According to DFT-LDA, Pt3Ag5 in P4/mmm (remark: doubtful) has a density of states within about 0.4 eV of the Fermi energy of 0.743 states/eV per atom. At the mBEEF level, In replacing Mg (In_Mg) (next to 6 Mg and 8 Y) in GaY4Mg3 in No. 123 (1-in-12 replacement) shows a density of states within about 0.4 eV of the Fermi energy of 0.764 states/eV per atom. At the MGGAC level, a neutral vacant Ag site (Va_Ag) (next to 2 Ag, 2 Au and 8 Pd) in AgAu2Pd4 in No. 1 (28 atoms per supercell) shows a density of states within about 0.4 eV of the Fermi energy of 0.995 states/eV per atom. According to DFT (PBEsol), Al replacing Ge (Al_Ge) in alpha-ThSi2-type lanthanum digermanide in No. 141 (1-in-20 replacement) has a density of states within about 0.4 eV of the Fermi energy of 0.456 states/eV per atom. According to DFT (PBEsol), Mn substituting for Cu in Ti4CuGaN2 in P-6m2 (1 in 4) has a density of states within about 0.4 eV of the Fermi energy of 0.592 states/eV per atom, a spin polarization P close to the Fermi level of -3.28 %, a net spin magnetic moment per cell of 2.61 Bohr magnetons and a maximum local spin moment of 2.663 Bohr magnetons. At the r2SCAN meta-GGA level, Al substituting for B in GdRu3B2 in P6/mmm (1 in 12) shows a density of states within about 0.4 eV of the Fermi energy of 0.631 states/eV per atom, a spin polarization P close to the Fermi level of 20.91 %, a net spin magnetic moment per cell of 38.36 Bohr magnetons and a maximum local spin moment of 7.205 Bohr magnetons. According to vdW-DF3-opt1, Te substituting for B in AlB2-type HfB2 in P6/mmm (1 in 16) has a density of states within about 0.4 eV of the Fermi energy of 0.272 states/eV per atom. At the r2SCAN meta-GGA level, SnZn6Ag6 in No. 12 (remark: doubtful: the cell's symmetry or starting geometry may have kept it from a lower structure) shows a density of states within about 0.4 eV of the Fermi energy of 0.251 states/eV per atom. At the r2SCAN+SOC level, Sn4AgAuPd2 in No. 164 shows a density of states within about 0.4 eV of the Fermi energy of 0.385 states/eV per atom. According to r2SCAN meta-GGA, BiPtCa4O in No. 107 has a density of states within about 0.4 eV of the Fermi energy of 0.311 states/eV per atom. At the r2SCAN meta-GGA level, a neutral vacant Ta site (Va_Ta) (next to 5 As, 3 P and 3 Ta) in MoTa3As4P4 in No. 8 (36 atoms per supercell) shows a density of states within about 0.4 eV of the Fermi energy of 0.317 states/eV per atom. According to DFT (PBEsol), ordered CuS0.5Te0.5 in No. 122 has a density of states within about 0.4 eV of the Fermi energy of 0.681 states/eV per atom.